Simulation summary

Formula, Symmetry, Theory, Result
tetragonal ordered LiIn0.5Ga0.5Se2, I-4, SCAN+rVV10, enthalpy of formation -1.00 eV atom⁻¹
monoclinic ordered AgInZrTe2.5Se0.5, Pm, DFT-r2SCAN, volume per atom 29.4 Å³/atom